First-principles data

* TiHf2NbO8 (Cmmm), +1.6% biaxial strain in the (001) plane: DFT-PBEsol highest spin moment of any atom 0.427 μ_B, E_strain 6.328 meV/atom, average in-plane normal stress (+ tensile, − compressive) 5.675 GPa
* Zn3BiFeO6 (Cm): PBE+U highest spin moment of any atom 4.240 μ_B
* CuF2, ultrathin sheet, in-plane strain: +1.2%, biaxial: HSEsol highest spin moment of any atom 0.805 μ_B
* rhombohedral BiFeO3: DFT-r2SCAN highest spin moment of any atom 3.973 μ_B; vs lab value: ordered moment 3.75 μB (R3c, for Fe)
* monoclinic AgCr2CuO4 (C2/m), +6.75% shear, axes [100] and [010]: PBE+rVV10L+U highest spin moment of any atom 2.918 μ_B
* cubic perovskite RbMnF3 (Pm-3m), +1% uniaxial strain along [110]: DFT-r2SCAN highest spin moment of any atom 4.548 μ_B
* layered perovskite F4K2Mn, uniaxially strained by +1.5% along [110], zero transverse strain: DFT-r2SCAN highest spin moment of any atom 4.474 μ_B; vs lab value: unstrained F4K2Mn (K2NiF4 type, I4/mmm): ordered moment 4.54 μB (single crystal, for Mn, 4.2 K, neutron scattering)
* tetragonal La2Mn10Ni (I4/mmm): DFT-PBE highest spin moment of any atom 3.120 μ_B
* hexagonal ordered Rb0.5K1.5VO3 (P63/mcm): DFT-r2SCAN highest spin moment of any atom 1.120 μ_B
* orthorhombic F7Mn2Rb (Cmmm): PBE+U highest spin moment of any atom 3.850 μ_B
* rhombohedral CuMn3O12V4 (R-3): PBE+U highest spin moment of any atom 4.110 μ_B
* cubic MnO4Rh2 (Fd-3m): DFT-PBEsol highest spin moment of any atom 4.161 μ_B
* Ba2TiRuO6 (P4/mmm): rVV10 (remark: doubtful) highest spin moment of any atom 0.433 μ_B
* cubic Cr2MnO4 (F-43m), under biaxial strain of +2% in the (001) plane: DFT-HSE06 highest spin moment of any atom 4.033 μ_B
* trigonal CuO6Zn5 (P31m): DFT-PBE highest spin moment of any atom 0.562 μ_B
* hexagonal Fe4MnV (P-6m2), +3% biaxial strain parallel to (0001), zero out-of-plane strain: rev-vdW-DF2 (remark: doubtful) highest spin moment of any atom 3.079 μ_B